Computed values

LaScPt2 [No. 38]; PET-MAD-S 1.6 (machine-learned potential); formation enthalpy: -1.22 eV/atom